| compound | space group | system | theory | remark | result |
|---|---|---|---|---|---|
| Au2 Mg3 Pt1 | P4/mmm, No. 123 | - | HSE06 | - | calculated band gap 0.00 eV |
| Fe1 O2 Pt1 | R3̄m, No. 166 | - | r2SCAN+rVV10 | - | density of states within about 0.2 eV of the Fermi energy 0.460 states/eV per atom; ⟨v_F⟩ 3.256 10⁵ m/s; spin polarisation near the Fermi level 2.85 %; largest atomic spin magnetic moment 3.933 Bohr magnetons |
| Te1 Zr1 | - | neutral Zr vacancy (VZr) in a sheet, 36-atom simulation cell | HSE06 | doubtful | E_vac − E_CBM 3.79 eV |
| Au3 Ba2 Ge1 Sn4 | P4̄m2, No. 115 | neutral Sn antisite on the Au site (SnAu) (5-fold site), 30-atom simulation cell | r2SCAN | - | density of states within about 0.4 eV of the Fermi energy 0.325 states/eV per atom |
| Cu1 Mg1 P1 | P6₃mc, No. 186 | - | PET-MAD-S 1.6+D3(BJ) (machine-learned potential) | - | lowest optical phonon frequency at Γ (imaginary shown as negative) 128.3 1/cm |
| Cd3 Mg1 S3 Se1 | Cm, No. 8 | - | r2SCAN | - | a-axis length 13.83 Å; lattice constant b 4.164 Å; c lattice constant 7.197 Å |
| Al9 Ga15 P1 S11 Se12 | P31m, No. 157 | - | r2SCAN | doubtful | largest atomic spin magnetic moment 0.028 Bohr magnetons |
| Nb1 O8 Sc1 Si2 | I4̄, No. 82 | neutral interstitial F (Fᵢ), 48-atom simulation cell | r2SCAN+D3(BJ) | - | total spin moment m_s of the cell 1 Bohr magnetons; largest atomic spin magnetic moment 0.497 Bohr magnetons |
| S1 Te3 W2 | Pm, No. 6 | 2D form, 1 layer thick | r2SCAN+D3(BJ) | doubtful | E_vac − E_CBM 4.78 eV |
| Y4N2Te3 | C2/m | - | PBEsol | - | calculated lowest direct bandgap 0.861 eV |
| Mo1 S1 Se3 W1 | - | neutral Se vacancy (VSe) (site 2 of 3) in a sheet, supercell size: 36 atoms, reference: pure elements | HSE06 | - | formation energy E_f 2.85 eV |
| Co1 Cu2 Ni1(112̄0) surface | P3m1, No. 156 | 6.2 Å thick film | PBEsol | - | density of states within about 0.2 eV of the Fermi energy 0.911 states/eV per atom; spin polarisation near the Fermi level -63.31 %; largest atomic spin magnetic moment 1.881 Bohr magnetons |